DFT results

| Crystal | Symmetry | Method | Energy of formation [eV per atom] |
|---|---|---|---|
| FrAmNb2O7 | #26 | r2SCAN | -2.94 |